ordered Ca2IrRhAl0.5Ga0.5 (C2) / r2SCAN meta-GGA / transverse speed of sound in a polycrystal 2.394 km/s / elastic Debye temperature 292.0 K
V11Cr (Cmmm) / HSE06 hybrid DFT / computed band gap 0.0 eV
Ti2RhC (R-3m) / r2SCAN meta-GGA / formation energy -0.8 eV per atom
TaAs2 (tantalum diarsenide) (C2/m), Ga replacing As (Ga_{As}) (8-fold site), substituted fraction x = 1/32 / r2SCAN meta-GGA / lattice constant a 9.371 Å / lattice constant b 3.412 Å / lattice constant c 7.814 Å / mean distance from the doped site to its 8 nearest neighbours 2.912 Å / change in volume per atom -0.053 %
MoTi2Al3 (Pm) / r2SCAN meta-GGA / density 4.829 g/cm³ / mean distance to the nearest neighbour 2.745 Å / mean distance from Mo to its 12 nearest neighbours 2.799 Å
ScMo2Al4 (I4/mmm), (101) face, d_slab = 16.5 Å / r2SCAN meta-GGA / density of states within about 0.2 eV of the Fermi level 0.446 states/eV per atom
Pt3SeTe5 (P31m), neutral Te vacancy defect (Vac_{Te}) (site 2 of 2), 27-site supercell, all Δμ = 0 relative to the elemental phases / GGA-PBEsol / formation energy 2.0 eV
ordered FrBr0.4I0.6 (C2/m) / HISS+SOC / electron effective mass 0.33 electron masses
ordered Rb0.5Li0.5Br (P4/nmm), (100) face, d_slab = 10.0 Å / r2SCAN meta-GGA / electron affinity 1.5 eV
LiScNiSi (F-43m), neutral Li-on-Si antisite defect (Li_{Si}), 32-atom simulation cell / MS2 / computed widest gap near the Fermi level 0.404 eV / computed gap between filled and empty levels 0.000 eV
GaAlSe3, sheet / r2SCAN meta-GGA / electron affinity 3.9 eV
BaSrZnWO6 (F-43m), neutral Zn-on-Sr antisite, 40-atom cell, from the pure elements / GGA-PBEsol (remark: doubtful: the cell's symmetry or starting geometry may have kept it from a lower structure) / formation energy 7.1 eV